When triclinic Na2Pd2O3 (sodium palladium oxide) (space group P-1, no. 2) is calculated with DFT (r2SCAN), the magnetic moment is 0.0 μB/atom.
We ran r2SCANh on triclinic V2F9 (vanadium fluoride) (space group P1, no. 1) and found that its theoretical energy band gap is 0.9 eV.
When tetragonal CuFeCl4 (copper iron chloride) (space group P-42c, no. 112) is calculated with r2SCAN+U, the maximum altermagnetic spin splitting is 0.17 eV, the mean altermagnetic band splitting is 0.033 eV and the energy of the lowest non-altermagnetic order relative to the lowest altermagnetic order is 0.2 meV per magnetic atom.
When L12 MnPd3 (space group Pm-3m, no. 221) is calculated with DFT (r2SCAN), the magnetic moment is 1.2 μB/atom.
When Hf4NiPd (space group P4/nbm) is calculated with DFT (PBE), the bulk modulus is 134 GPa.
We ran DFT (PBE) on hexagonal SrZnSi (strontium zinc silicide) (space group P6_3/mmc, no. 194) and found that its theoretical energy band gap is 0.0 eV.
Experiment gives CsPbF3 (Pm-3m) a density of 6 g/cm³. When cubic CsPbF3 (space group Pm-3m) is calculated with DFT (r2SCAN), the calculated density is 5.84 g/cm3, the energy above the lowest-energy combination of other phases is 12 meV atom⁻¹ and the E_coh per atom is 3.92 eV atom⁻¹.
When TmTa3O6 (space group R32) is calculated with DFT (r2SCAN) (remark: 4f levels left out), the theoretical energy band gap is 1.6 eV.
We ran DFT (r2SCAN) on monoclinic Li3CoMnO5 (lithium cobalt manganese oxide) (space group C2/m, no. 12) and found that its largest atom-resolved magnetic moment is 2.49 μ_B, its magnetization is 0.00 T and its ferromagnetic stabilization energy relative to the lowest competing magnetic order is -1 meV per magnetic atom.
We ran DFT (PBE) on tetragonal EuRh2Si2 (europium rhodium silicide) (space group I4/mmm, no. 139) and found that its formation energy is -1.0 eV atom⁻¹.
We ran r2SCAN+U on tetragonal Li3NiO2F2 (space group I4/mmm, no. 139) and found that its formation energy is -2.2 eV atom⁻¹.
We ran r2SCAN+rVV10 on tetragonal CdMnTe2 (cadmium manganese telluride) (space group I-42d, no. 122) and found that its largest atom-resolved magnetic moment is 4.33 μ_B, its magnetization is 0.00 T and its ferromagnetic stabilization energy relative to the lowest competing magnetic order is -63 meV per magnetic atom.